{"formula": "Au4 V1", "sg": "I4/mmm", "case": "+3% isotropic strain within the (001) plane", "xc": "DFT-HSE06", "volume [Å³ per atom]": 16.8}
{"formula": "ordered AlP0.75As0.25", "sg": "R3m", "case": "pressurized to 6 GPa", "xc": "DFT-r2SCAN", "lattice constant a [Å]": 3.827, "lattice constant c [Å]": 37.50, "density [g/cm³]": 2.889, "mean distance to the nearest neighbour [Å]": 2.331, "shortest distance from As to its first shell of neighbours [Å]": 2.372, "longest distance from As to its first shell of neighbours [Å]": 2.399}
{"formula": "K2PtP2", "sg": "Cmcm", "xc": "DFT-PBEsol", "remark": "doubtful", "mean electron mass [electron masses]": 0.15}
{"formula": "Ir2 La1 Zn2", "sg": "I4/mmm", "xc": "HISS+SOC", "calculated band gap [eV]": 0.00}
{"formula": "GeBiTe3", "sg": "R-3", "case": "on the lattice of SiBiTe3", "xc": "rVV10", "remark": "without LO-TO splitting", "top optical phonon [cm⁻¹]": 264}
{"formula": "O8 S1 Se1 Te2", "sg": "Cm", "case": "+1% isotropic strain within the (010) plane", "xc": "DFT-HSE06", "calculated band gap [eV]": 4.21}
{"formula": "LaLuSbTe", "sg": "R3m", "xc": "DFT-PBEsol", "density of states within about 0.2 eV of the Fermi level [states/eV per atom]": 0.409, "mean Fermi velocity [10⁵ m/s]": 6.301, "shear modulus (Hill average) [GPa]": 33.38, "Young's modulus (Hill average) [GPa]": 85.31, "elastic constant C11 [GPa]": 108.0, "elastic constant C12 [GPa]": 32.90}
{"formula": "Ni1 P1 Se1", "sg": "P3m1", "xc": "r2SCAN+rVV10", "energy of formation [eV per atom]": -0.18}
{"formula": "B2 N5 Sc3", "sg": "R3m", "xc": "optPBE-vdW", "volume [Å³ per atom]": 11.3}
{"formula": "Ba3 Se1 Te2", "sg": "Immm", "xc": "DD-PBE0+SOC", "calculated smallest direct gap [eV]": 2.856}
{"formula": "Cd1 Cl6 P1 Tl1", "sg": "P312", "xc": "DFT-r2SCAN", "hole mass (harmonic mean over directions) [m_e]": 1.149}
{"formula": "ordered BeSn0.5Ge0.5As2", "sg": "I-4", "case": "-1% isotropic strain within the (001) plane", "xc": "RS-DDH", "calculated band gap [eV]": 1.13}
{"formula": "Cu1 Ga1 Te4 Zn2", "sg": "I-42m", "case": "-0.8% isotropic strain within the (100) plane", "xc": "Hartree-Fock", "volume [Å³ per atom]": 31.5}
{"formula": "Al1 Co1 Ti1", "sg": "I4mm", "xc": "DFT-PBEsol", "elastic constant C13 [GPa]": 127.5, "elastic constant C33 [GPa]": 195.9, "elastic constant C44 [GPa]": 99.04, "Drude plasma energy (mean over directions) [eV]": 3.462, "Drude plasma energy (in the basal plane) [eV]": 3.319, "Drude plasma energy (along c) [eV]": 3.733}
{"formula": "H5 Ir1 Sr2", "sg": "I4mm", "xc": "PBEsol+D3(BJ)", "remark": "doubtful", "static permittivity": 13.6}
{"formula": "HgZn4Te3S2", "sg": "P1", "xc": "DFT-PBEsol", "density [g/cm³]": 6.007, "mean distance to the nearest neighbour [Å]": 2.446, "lattice constant a [Å]": 5.866, "lattice constant b [Å]": 7.132, "lattice constant c [Å]": 7.195, "mean distance from S to its 4 nearest neighbours [Å]": 2.379}
{"formula": "ordered MgSn0.5Ge0.5S3", "sg": "R3", "xc": "DFT-HSE06", "calculated band gap [eV]": 2.08}
{"formula": "C1 Hf2 N1 Ta2", "sg": "Cmmm", "xc": "PET-OMAD-S (machine-learned potential)", "lowest optical phonon at the zone centre (negative if imaginary) [cm⁻¹]": 73.92}
{"formula": "Al5 Nb3", "sg": "Cmmm", "xc": "SevenNet-0 (machine-learned potential)", "remark": "doubtful: it relaxed to a cell whose proportions differ from the given one's by over 8%", "energy of formation [eV per atom]": -0.41}
{"formula": "In3AlAs2P2", "sg": "P3m1", "xc": "PET-OMat-S (machine-learned potential)", "energy of formation [eV per atom]": -0.28}
{"formula": "RbZn2BO3Br2", "sg": "R32", "xc": "HSE06+BSE", "binding energy of the lowest direct exciton [eV]": 1.023, "energy of the lowest bright exciton [eV]": 4.555, "refractive index at 589 nm with excitons": 1.713}
{"formula": "Au1 I4 Rb5", "sg": "I4/mmm", "case": "+1.5% biaxial strain in (001), no Poisson relaxation", "xc": "DFT-PBEsol", "energy relative to the unstrained cell [meV/atom]": 1.867, "mean in-plane stress, positive in tension [GPa]": 0.403}
{"formula": "HfZrGe2O8", "sg": "I-4", "xc": "BEEF-vdW", "mean electron mass [electron masses]": 0.86}
{"formula": "Ba3 O1 S4 Si1", "sg": "R3m", "xc": "DFT-r2SCAN", "remark": "doubtful", "hole mass (harmonic mean over directions) [m_e]": 2.400}